Simulation summary

Crystal, Case, Method, Remark, "Si 2p core-level shift in the initial-state approximation, relative to the average for atoms inside the silicon in the absence of the defect [eV]"
Si(001)–SiO2 interface subjected to a biaxial compression of 1.5%, Si atom (bonded to 4 O at 1.61 to 1.62 Å; bonded to the added O; 3.4 Å into the amorphous SiO2 from the interface) at interstitial O (charge -1; spin moment 1 μB; 4.1 Å into the amorphous SiO2 from the interface) in a stack, PBEsol ΔSCF on HSE06 geometries, atoms' shifts narrowly missed their lab check; one small model of the interface; includes a wider rearrangement of the stack; atoms move off their sites; a lower structure may be missing; the frozen core made Si's shifts 12% too large in test molecules; includes this model's interface dipole; not converged with the cell's size, 1.12